Simulation summary

* α-cristobalite SiO₂(101) with a single-silanol density of 4.9 nm⁻², band of the Si-O stretch of OH bonded to Si (mixed with the motion of the slab's own bonds; the lower in wavenumber of 2 such; 2 modes per cell) at the reacting site after the step O-H* + SiMe3(NC4H8) → O-SiMe2(NC4H8)* + CH4, cell covering 1.6 square nanometres: r2SCAN+rVV10 (remark: not checked against measurements; the product may have lower forms) infrared intensity I_⊥ (per cell, field perpendicular to the surface plane) 140 km/mol
* Mo (space group Im3̄m), ordered alloy with Zn substituting for 1 of 16 Mo atoms, charge-neutral Mo₁₅Zn cell with Pm-3m symmetry, uniaxial tensile loading along [100], all other stress components relaxed to zero: r²SCAN spacing of the Mo-Mo neighbours stretched most by the load at 0% strain in tension 3.172 Å, spacing of the Mo-Mo neighbours stretched most by the load at 1% strain in tension 3.206 Å, spacing of the Mo-Mo neighbours stretched most by the load at 2.5% strain in tension 3.259 Å, spacing of the Mo-Mo neighbours stretched most by the load at 5% strain in tension 3.348 Å, spacing of the Mo-Mo neighbours stretched most by the load at 7.5% strain in tension 3.435 Å, spacing of the Mo-Mo neighbours stretched most by the load at 10% strain in tension 3.520 Å
* amorphous Ga-Zn oxide (Ga:Zn = 1:5), H atom (neighbours Zn at 1.59 Å (which has 3 O), Zn at 1.88 Å (4 O); nearest O at 2.56 and 2.62 Å) at an O vacancy holding one H (charge 0; as H on metal; the missing O was bonded to 4 Zn; nearest metals Zn at 1.9 Å, Zn at 1.9 Å, Zn at 2.2 Å, Zn at 2.7 Å and Zn at 2.9 Å): HSE06 on r2SCAN geometries (remark: not checked against measurements; a learned potential made the glass; it may ionize in a larger cell; this form is never the stable one in HSE06) isotropic ¹H HFCC 50.3 MHz, ¹H hyperfine interaction along the principal axis of weakest coupling 46.1 MHz, intermediate-magnitude principal value of the ¹H hyperfine tensor 46.4 MHz, largest-magnitude principal value of the ¹H hyperfine tensor 58.4 MHz
* one P atom on free-standing monolayer h-BN, four-atom hole around one N (that N and its three neighbours removed): RPBE-D3(0) on r2SCAN+rVV10 geometries (remark: barely checked against measurements; bonds of the sheet break open) deepest-site energy referenced to an adatom on the defect-free sheet -6.67 eV
* 4H-SiC (space group P6₃mc), silicon–hydrogen complex (Si(C)–Hᵢ), k-type C site, M = 1 μB (q = 0), M = 0 μB (q = -1), metastable structure at q = 0: HISS (remark: one charge is never the lowest (negative U); such values missed their lab check) E_em for electron capture at q = 0 (vertical, if radiative) 1.53 eV, vertical photoionization energy for electron emission from charge state -1 2.31 eV, vertical emission energy for radiative hole capture at charge state -1 1.37 eV, vertical photoionization energy for hole emission from charge state 0 2.15 eV
* Ga vacancy with added 3 H near the interface of SiO2 on the polar faces of GaN, at a depth of 3.3 Å in GaN, measured from interface 1 between its Ga face (0001) and SiO₂: HSE06 (remark: one site in one model; this method missed its lab check) (+1/0) charge transition level above the VBM of GaN 0.34 eV
* HCOO adsorbed on Ir(111) precovered with 1.9 (Cp) per nm², 1.61 nm² cell: rev-vdW-DF2 (remark: the layer has a lower arrangement that the search missed) nearest-neighbour O_ads–Ir_surf distance 2.14 Å, adsorbate O–C bond length 1.27 Å, adsorbate C–H bond length 1.11 Å
* HCOOH* → CHOH* + O* on Ru(101̄5) at a DMPD precoverage of 1.2 nm⁻², 1.69 nm² cell, dmpd: 2,4-dimethylpentadienyl: harmonic transition-state theory on r2SCAN+rVV10//rev-vdW-DF2 (remark: the same calculation in rev-vdW-DF2 missed its lab check on clean surfaces' barriers) log10(k_1/s⁻¹), forward step, T = 200 °C 4.0, log10(k_1/s⁻¹), forward step, T = 300 °C 5.6, log10(k_1/s⁻¹), forward step, T = 400 °C 6.7, log10 of the site-normalized backward rate constant in s⁻¹ at unit coverages, 300 °C -1.7
* bulk ZnSe (F-43m) in which 3.12% of the zinc sites are occupied by gallium (impurity density 6.9×10²⁰ cm⁻³), periodic neutral impurities, r2SCAN lattice of the undoped host, spin-orbit coupling neglected: r²SCAN (remark: not checked against measurements; its carriers are neither clearly free nor bound) mean energy of the minority-spin Ga s level in the conduction band (above the valence band edge) 2.55 eV, bottom of the minority-spin Ga s level in the conduction band (above the valence band edge) 2.43 eV, top of the minority-spin Ga s level in the conduction band (above the valence band edge) 2.60 eV, filling of the minority-spin Ga s level in the conduction band 0.0 %, share on Ga of the minority-spin Ga s level in the conduction band 34 %
* interstitial Ga near the interface of a-SiO₂ on a-InGaZnO₄ (interface model 2), 7.0 Å into the amorphous InGaZnO4 from interface 2, bonded to 4 O at charge +3: r²SCAN (remark: one site in one model; shallow levels aren't counted; includes a wider rearrangement of the stack; the defect moves or rebonds away from this site) charge state stable throughout the band gap of amorphous InGaZnO₄ 3 e
* α-Al2O3 (space group R-3c), N on O's site next to Zr on Al's site, charge +1, spin 1/2, about C1 symmetry, nucleus: Al with 5 O at 1.81 to 2.03 Å and 1 N at 1.93 Å, 1.93 Å from the atom with the most spin: r2SCAN on HSE06 geometries (remark: the isotropic part lacks core polarization) ²⁷Al Fermi contact coupling A_iso -24.6 MHz, axial part b of the aluminum-27 hyperfine interaction (A∥ = A_iso + 2b) 1.09 MHz
* WCl₅ on the bare Y₂O₃(111) surface, bixbyite structure, not dissociated, surface concentration 0.52E14 cm-2: rev-vdW-DF2//r2SCAN+rVV10 (remark: not checked against measurements) E_ads (negative for stable adsorption) -3.92 eV
* beta-Ga₂O₃, molybdenum-for-gallium substitution (Mo(Ga)), tetrahedral Ga site, charge state +1, 2 unpaired electrons, free-carrier scattering excluded, 1×10²⁰ cm⁻³ defects: r2SCAN + T-matrix and Boltzmann transport (remark: this method missed its lab check on dopants that give free carriers; the defect's scattering is probably a little low; leaves out scattering by the defect's spin or reorientation; the longest shear waves are probably too slow) mode-averaged phonon-defect scattering rate at 1 THz with only the interatomic force constants (IFCs) perturbed 2.1 ns⁻¹
* an Al vacancy near the interface of SiO2 on the polar faces of Al0.25Ga0.75N, 0.6 Å into the Al0.25Ga0.75N from interface 1, the metal face, (0001), of Al0.25Ga0.75N against SiO2, at a site bonded to 3 N + 1 O, Fermi level at the VBM of Al0.25Ga0.75N, against fcc Al: HSE06 (remark: one site in one model; a hybrid's energy for a metal is a doubtful reference; not checked against measurements) E_f (q = -1) 9.12 eV, E_f (q = -2) 11.14 eV, E_f (q = -3) 13.96 eV
* B3-type AlN with cation-site occupancies of 25% Zn and 8.33% Mo, 0 GPa, Al₃₂Zn₁₂Mo₄N₄₈ quasirandom supercell, single configuration: r2SCAN+rVV10 cell volume normalised by the number of cation sites 22.02 Å^3
* protolytic elimination of HI from SiH₂I₂ + CH₃CH₂OH to form SiH₂IOCH₂CH₃ in the gas phase: ωB97X-D3(BJ) length of the reacting Si–I bond in the first reactant 2.41 Å, Mayer bond index for the Si-I bond that reacts in the first reactant 1.18, Si partial charge in the first reactant (Hirshfeld scheme) 0.24 e, reacting H-O bond distance in reactant 2 0.96 Å, Mayer's bond order for the reacting hydrogen-oxygen bond in the second-listed reactant 0.98
* wurtzite GaN, zinc–vacancy complex (Zn(Ga)–V(N)), net spin moment: 1 μB for charge +1, 0 μB for charge 0: HISS + one-dimensional multiphonon theory with HSE06 coupling (remark: one charge is never the lowest (negative U); other routes probably dominate; such values missed their lab check badly, and real capture can be far faster) direct multiphonon electron capture cross-section at room temperature, charge state +1 9.1e-21 cm²
* amorphous Ga-Zn-O with Ga:Zn = 1:1, O atom (bonded to 3 Ga; 2.73 Å from the defect) at interstitial H (charge -1; as H on metal; nearest metals Ga at 1.6 Å, Zn at 1.7 Å, Zn at 2.7 Å, Ga at 2.7 Å and Ga at 3.2 Å): HSE06 on r2SCAN geometries (remark: such values missed their lab check; a learned potential made the glass; usually not the lowest form at this charge; includes a lasting rearrangement of the glass) NQCC C_Q for ¹⁷O 5.49 MHz
* the aqueous cleavage of the Ge-O bond of GeH2(SiH3)-OH (a cluster model of SiGe) by F⁻, 3 further explicit waters, etchant at 1 mol/L, associative path: r2SCAN-D4/SMD//B3LYP-D4 (remark: this method missed its lab check; the change with temperature is unreliable; rough, as its top isn't a saddle) log₁₀(k_TST/s⁻¹) per bond (80 °C, [etchant] = 1 M) -0.6
* oxygen diffusion along the CSL heterointerface of Ir(111) and N-terminated TaN(0001) in the WC structure, lattices matched 16:13 by surface cells, in-plane rotation 13.9°, TaN lattice strained to fit by 2.7% and 2.7%: PBEsol (remark: the same calculation in r2SCAN missed its lab check; an idealized interface; metastable, as the host can rebuild around the defect; some host atoms leave their sites in the lowest form) segregation energy from the energetically most favorable site in bulk iridium (negative if exothermic) -2.47 eV
* clean p(2×2)-reconstructed Ge(100) surface with asymmetric dimers, band of the C-H stretch of CH3 bonded to N (the 3rd highest in wavenumber of 3 such; one mode per cell) at the reacting site after the step Hf(NMe2)4 → Hf(NMe2)3* + NMe2*, cell covering 1.3 square nanometres: rev-vdW-DF2 (remark: not checked against measurements; the product may have lower forms) infrared intensity I_⊥ (per cell, field perpendicular to the surface plane) 14 km/mol
* amorphous In-Ga-Zn-O (In:Ga:Zn = 1:4:1), O atom (bonded to 3 Ga; 2.70 Å from the defect) at an O vacancy (charge +2; the missing O was bonded to 3 Ga; nearest metals Ga at 1.6 Å, Ga at 2.3 Å, Ga at 3.0 Å, Ga at 3.2 Å and Ga at 3.3 Å): HSE06 on r2SCAN geometries (remark: such values missed their lab check; a learned potential made the glass; includes a lasting rearrangement of the glass) NQCC C_Q for ¹⁷O 5.67 MHz
* fluorinated (1̄11) surface of monoclinic HfO₂ with 18.3 F atoms per nm², surface Hf atom (bonded to 4 F and 4 O; 2.2 Å below the adsorbate-free surface's top heavy atom; one of 2 alike) beside intact adsorbed TiCl4, adsorbate coverage of 0.76 per nm²: HSE06 ΔSCF on r2SCAN+rVV10 geometries (remark: its lab check passed, but had no case like this; the surface is metastable, as it has a lower form; partly dissociated, with a bond stretched by over 18%; its calibration, in a metal, may not carry over; a bond of the surface opens; less sure for a transition metal in a compound) E_B(Hf 4f7/2) (adsorbate-free surface E_vac = 0, calibrated to one experimental line) 24.89 eV
* AuAl2 (space group Fm-3m), Y migration by the vacancy mechanism, on Al's site, paired with a vacancy of Al: RPBE on r2SCAN geometries (remark: the same calculation in r2SCAN missed its lab check; may not be converged with the cell's size) diffusion activation energy at constant vacancy concentration 0.37 eV
* dissociation of adsorbed SiClCH₃ into adsorbed SiCH₃ and Cl on the Co/Si-terminated CoSi₂(110) surface: optB88-vdW//rev-vdW-DF2 (remark: the same calculation in rev-vdW-DF2 missed its lab check) E_TS − E_IS, with the adsorbed reactant as initial state 0.33 eV
* hydrogenated amorphous silicon, with 10% H (modelled as H12Si108), reaction Si-Si + HBr → Si-Br + H-Si of one molecule with one Si-Si bond, at one 2.33 Å bond picked for a low transition state, with the attacked Si bonded to 4 Si, and the leaving Si to 4 Si at angles of 89°, 111° and 134° to the bond: transition-state theory on r2SCAN+rVV10 (remark: not checked against measurements; a learned potential made the glass; other bonds change too; the attacked bond doesn't fully break; no tunnelling or back reaction) decadic logarithm of the kinetic prefactor in s⁻¹ with the zero-point vibrational term at 25 °C 12.8, log10 of the rate constant in s⁻¹ from the pre-reaction complex at 400 °C 10.1, decadic logarithm of the kinetic prefactor in s⁻¹ with the zero-point vibrational term at 400 °C 12.3, log10 of the rate constant in s⁻¹ from the pre-reaction complex at 900 °C 10.9, decadic logarithm of the kinetic prefactor in s⁻¹ with the zero-point vibrational term at 900 °C 12.2
* gaseous V(NtBu)H3, name: (tert-butylimido)trihydridovanadium: ωB97M-V without VV10//ωB97X-D3(BJ) electric dipole moment 1.38 D
* volume diffusion of boron in tungsten: PBEsol (remark: the same calculation in r2SCAN missed its lab check) hopping barrier of interstitial B 1.60 eV
* Cu₂O (space group Pn3̄m), sodium–zinc complex (Na(Cu)–Zn(Cu)), charge +1, atom: Zn with 2 O at 1.83 to 1.86 Å, part of the defect: r²SCAN ground-state Bader charge of Zn 1.00 e
* Ni₃Si (space group Pm3̄m), gallium-for-nickel substitution (Ga(Ni)), chemical-potential range limited by precipitation of the pure elements or by vacancies forming spontaneously, without other compounds as competing phases: r²SCAN (remark: not checked against measurements) defect formation energy of dissolved Ga, Ni-rich chemical potentials, bulk Ga reference 0.16 eV, defect formation energy of dissolved Ga, Si-rich chemical potentials, bulk Ga reference -0.42 eV
* substrate-free Hf₀.₅Zr₀.₅O₂ film with a thickness of 6 cation layers, cut parallel to the (001) plane of the polar Pca21 crystal, P along c, Hf/Zr alternating planes, 1×2, +P face capped with 2 OH⁻ and −P face with 2 H⁺, 1×Ca_Hf and 1×V_O per 53 Å² cell, dopants in the topmost cation layer at the OH⁻-capped +P face: LDA on r2SCAN+rVV10 geometries (remark: the same calculation in r2SCAN+rVV10 missed its lab check; includes a lasting rearrangement of the host; includes a rearrangement of a face with the dopants in the middle) E(Ca at site) − E(Ca at mid-film), negative if favorable -0.643 eV per Ca
* antipolar orthorhombic (Pbca) HfO₂ doped with 6.25 cat.% Sn, polar-phase (001) in-plane lattice, ε_∥ = 0%, this phase in its lowest-energy epitaxial orientation, single quasirandom Hf₃₀Sn₂O₆₄ supercell: r2SCAN+rVV10 (remark: not checked against measurements) energy difference from the polar Pca2_1 film, E − E_film(Pca2_1) -16.8 meV per formula unit